First-principles data

formula  method  result
sodium chloride (100)/yttrium scandate (001), coincidence cell 2  r2SCAN+rVV10  work of interfacial separation 0.591 J/m2; minimum interfacial distance 2.30 Å; interface dipole (ID) -1.26 eV
scandium borate (10-14) grown on tellurium dioxide (100)  r2SCAN+rVV10 with HSE06 band edges  VBO (film − the substrate) -0.487 eV; CBO (film − the substrate) 1.71 eV